Within r2SCAN+rVV10 shifted to the HSE06 gap, K2Ca3Cl8 [C2/m] is found to have a refractive index at 589 nm nearly parallel to a* of 1.60, a n (λ = 589 nm, E at 6° to c) of 1.60 and a refractive index nb at 589 nm of 1.61.
Sn(SeO₃)₂ [Pa3̄] was studied in r2SCAN+SOC, where its SOC-corrected r2SCAN band gap equals 3.69 eV.
VWAs4 [Cm] was studied in r2SCAN (remark: metallic, and in good metals electrons carry most of the heat), where its ratio of bulk modulus to shear modulus equals 1.42, its longitudinal wave velocity equals 5.49 km/s, its shear wave velocity equals 3.31 km/s, its average acoustic velocity equals 3.66 km/s, its Debye characteristic temperature equals 427 K and its lower limit of lattice thermal conductivity equals 1.0 W/(m·K).
Sr₂BiSe₄ [Pbam] was studied in r2SCAN+rVV10, where its principal component of the electric field gradient at the strontium site equals -2.93 ×10²¹ V/m², its strontium electric field gradient (EFG) asymmetry parameter equals 0.99, its Sr quadrupolar coupling constant CQ (absolute value) equals 21.6 MHz, its highest nuclear quadrupole resonance frequency of strontium equals 3.30 MHz, its principal component of the electric field gradient at the bismuth site equals -21.5 ×10²¹ V/m² and its bismuth electric field gradient (EFG) asymmetry parameter equals 0.08.
Ta2V3Sn [P63/mmc] was studied in r2SCAN, where its volume-normalised absorption cross-section of a small spherical particle in water over 400–700 nm equals 13 μm²/μm³ and its volume-normalised absorption cross-section of a small spherical particle in water over 700–1350 nm equals 4.1 μm²/μm³.
Mn2PaSe6 [C2/m] was studied in r2SCAN+rVV10, where its average Bader volume of Mn equals 11.0 Å^3, its average Bader volume of Pa equals 19.5 Å^3 and its average Bader volume of Se equals 29.7 Å^3.
Within r2SCAN+rVV10, AmBrCl [Pnma] is found to have a 6d orbital population per Am atom (occupied states) of 1.2, a 5f orbital population per Am atom (occupied states) of 7.0, a mean energy of the filled americium 5f states measured from the valence band edge of -0.21 eV, a 4p orbital population per Br atom (occupied states) of 5.3, a mean energy of the filled bromine 4p states measured from the valence band edge of -4.71 eV and a 3p orbital population per Cl atom (occupied states) of 5.3.
Within r2SCAN+rVV10, Pb6LaO7Br [Cmcm] is found to have a formation energy from the elements of -1.70 eV per atom.